Crystal, Space group, Case, Method, Substitution energy E_sub [eV]
C1 Hf4 N3, "Pm-3m, #221", "sulfur dopant on a carbon site (S_{C}), 1 in every 4 substituted", PET-MAD-S 1.6 (machine-learned potential), 0.8